Calculated properties

NiAs-type chromium antimonide [P63/mmc], (11-20) slab, t_film = 5.9 Å
functional: GGA-PBEsol
work function φ: 4.46 eV

orthorhombic MoGeO4 [Cmmm], (010) slab, t_film = 13.4 Å
functional: AM05
remark: not the ground state; doubtful
work function φ: 5.08 eV

MoAlB MAB phase [Cmcm], (001) surface, 7.7 Å film
functional: r²SCAN
work function φ: 4.40 eV

trigonal MoWC [P3m1], (11-20) slab, t_film = 6.1 Å
functional: GGA-PBEsol
work function φ: 4.30 eV